| Compound | Space group | Case | Functional | Result |
|---|---|---|---|---|
| Ni₅Rh₄ (301) surface | I4/mmm, #139 | - | RPBE | energy of hydrogen adsorption with the revised Perdew–Burke–Ernzerhof (RPBE) functional -0.44 eV; *OH adsorption energy ΔE from RPBE 0.20 eV; relative adsorption energy E_ad(H) − E_ad(OH) at the RPBE level -0.64 eV |
| Sb₃AsS₆ | Pmc2₁, #26 | - | r2SCAN | high-frequency dielectric constant ε_∞ (r2SCAN) 11.48 |
| BaTe₃ | P-42₁m, #113 | - | r2SCAN | minimum swap energy ΔE_swap over pairs of unlike atoms 2.24 eV |
| Mn₅Ge | Cmmm, #65 | - | r2SCAN+rVV10, for its lowest face | γ_s 1.66 J/m2; work function 4.45 eV |
| Bi₄Sb₂S₉ | C2/c, #15 | - | r2SCAN+rVV10 | elastic shear modulus 9 GPa; Young's modulus 23 GPa |
| Ba₂VO₄ (012) surface | P2₁/c, #14 | - | r2SCAN+U+rVV10 | surface energy 0.84 J/m2 |
| Sc₄GeS₃ | I4/mmm, #139 | face: (0 0 1) | r2SCAN | (001) surface energy (lowest-energy termination) 0.70 J/m2 |
| Ca₂Mn₃O₈ (31-1) surface | C2/m, #12 | on: anion, u: Mn 0 | r2SCAN+U with 0 eV on Mn | energy of adsorption E_ad of H bound to an anion -1.20 eV |
| Y₁₀OsAl₃ | P6₃/mmc, #194 | - | r2SCAN | volumetric mass density 4.99 g/cm^3; energy relative to competing phases -3 meV/atom; atomisation energy per atom 4.59 eV per atom; density of states at the Fermi level 0.77 per eV per atom |
| WSb7Te16F48 | P1 | - | r2SCAN+rVV10 | total magnetic moment per atom 0.00 μ_B/atom |
| Gd2S3-type Y₂O₃ | - | - | r2SCAN | total magnetic moment per atom 0.00 μ_B/atom |
| 1H-CaAlSi | P-6m2 | (10-11) surface | r2SCAN | H₂ adsorption energy ΔE_ads in the molecular state from r2SCAN -0.10 eV |